Simulation summary

- Pb<sub>4</sub>SnSe<sub>5</sub> (R-3m, No. 166): PET-MAD-S 1.6 (machine-learned potential) volume 29.2 Å³/atom
- SnMo<sub>2</sub>Se<sub>8</sub> (P-3m1, No. 164): OFR2 (remark: doubtful: it includes the strain energy of another functional's geometry) formation energy 0.00 eV/atom